First-principles data

With PBEsol, we obtain for the (11-20) surface of hexagonal diamond Si (P63/mmc) (11.5 Å film, hydrogen-capped) a distance between the slab's top and bottom atomic planes, not counting H of 9.527 Å and a minimum interatomic distance excluding H atoms of 2.342 Å.

With PBE, we obtain for a (010)-oriented surface of monoclinic GeSn (P21/m) (H-passivated thin film, t = 4.4 Å) a distance between the slab's top and bottom atomic planes, not counting H of 2.230 Å and a minimum interatomic distance excluding H atoms of 2.454 Å.

With PBE, we obtain for a (11-20)-oriented surface of trigonal GeSi (P3m1) (H-passivated thin film, t = 6.0 Å) a distance between the slab's top and bottom atomic planes, not counting H of 3.922 Å and a minimum interatomic distance excluding H atoms of 2.352 Å.

Calculations on a (11-20)-oriented surface of hexagonal-diamond germanium (H-passivated thin film, t = 8.1 Å) with PBE yield a distance between the slab's top and bottom atomic planes, not counting H of 5.980 Å and a minimum interatomic distance excluding H atoms of 2.462 Å.